Calculated properties

Q: What does r²SCAN give for Ti2V4Pd3 [Fmm2] (+4.5% shear strain between [010] and [001])?
A: The density of states within about 0.2 eV of the Fermi energy is 1.263 states/eV per atom, the strain energy E_s is 7.399 meV per atom and the shear stress is 3.557 GPa.

Task: estimate the r²SCAN result for CrPd3Au [C2/c] (spins alternating (001) planes).
Answer: density of states within about 0.2 eV of the Fermi energy 0.856 states/eV per atom and maximum site-projected spin moment 3.533 Bohr magnetons

Task: estimate the MS1 result for tetragonal AgCu3Ga3 [#107] (lattice parameters set to AgCu3Al3 values) (remark: doubtful).
Answer: density of states within about 0.2 eV of the Fermi energy 0.274 states/eV per atom

Task: estimate the r²SCAN result for tetragonal Ba2OsP2 [#139].
Answer: density of states within about 0.2 eV of the Fermi energy 0.470 states/eV per atom, spin polarization near the Fermi level -41.53 % and maximum site-projected spin moment 0.366 Bohr magnetons

Task: estimate the r²SCAN result for Zr2ZnN [Cmcm].
Answer: density of states within about 0.2 eV of the Fermi energy 0.449 states/eV per atom, VRH shear modulus G 94.86 GPa, VRH Young's modulus 234.8 GPa, Poisson's ratio (Hill) 0.238, polycrystalline longitudinal elastic wave velocity v_l 6.292 km s⁻¹ and aggregate shear-wave velocity V_S 3.690 km s⁻¹

Task: estimate the vdW-DF-cx result for hexagonal VS [#186].
Answer: density of states within about 0.2 eV of the Fermi energy 0.902 states/eV per atom, mean Fermi velocity ⟨v_F⟩ 2.197 10⁵ m/s, spin polarization near the Fermi level 34.51 % and maximum site-projected spin moment 2.469 Bohr magnetons

Task: estimate the MVS result for InPd6Te [P4/mmm] (+1% uniaxial strain along [110]).
Answer: density of states within about 0.2 eV of the Fermi energy 0.431 states/eV per atom

Q: What does revTPSS give for tetragonal ZrIr2Au [#123] (-1% [001] uniaxial strain)?
A: The density of states within about 0.2 eV of the Fermi energy is 0.739 states/eV per atom and the mean Fermi velocity ⟨v_F⟩ is 3.443 10⁵ m/s.